Within DFT (r2SCAN), orthorhombic MgYRbTe3 [Cmcm] is found to have a r2SCAN gap without the coupling of 2.04 eV.
rhombohedral ZnAu2CuSc4 [R-3m] was studied in DFT (r2SCAN), where its absorption of a small sphere in water (400 to 700 nm) equals 22 μm²/μm³ and its absorption of a small sphere in water (700 to 1350 nm) equals 11 μm²/μm³.
Within GW (G0W0@r2SCAN), cubic Mg6SiO8 [Fm-3m] is found to have a calculated least direct gap of 8.45 eV, a quasiparticle weight at valence top of 0.82 and a quasiparticle weight at conduction bottom of 0.87.
Within DFT (r2SCAN), hexagonal GaCu6Si [P-6m2] is found to have a reflectance (450 nm) of 50 %, a reflectance (550 nm) of 42 %, a reflectance (633 nm) of 69 % and a reflectance (650 nm) of 76 %.
BaPr2NiO5 [Immm] was studied in r2SCAN+U, where its largest spin moment within a sphere without 4f moments equals 1.62 μB.
Within DFT (r2SCAN), tetragonal Ni4Zr5P4 [I4/m] is found to have a field gradient Vzz (Ni) of 2.35 ×10²¹ V/m², a field gradient's asymmetry (Ni) of 0.18, a quadrupole coupling size (Ni) of 9.21 MHz, a highest NQR line (Ni) of 4.63 MHz, a field gradient Vzz (P) of 1.26 ×10²¹ V/m² and a field gradient's asymmetry (P) of 0.84.
Ti2CrGe6 [C222] was studied in DFT (r2SCAN), where its energy of formation equals -0.2 eV/atom.
tetragonal PdVTi2N [P4/mmm] was studied in DFT (r2SCAN) (remark: metallic, and in good metals electrons carry most of the heat), where its bulk over shear modulus equals 1.88, its longitudinal sound speed equals 7.11 km/s, its transverse sound speed equals 3.97 km/s, its mean sound speed equals 4.42 km/s, its Debye temperature equals 556 K and its minimum lattice thermal conductivity equals 1.5 W/(m K).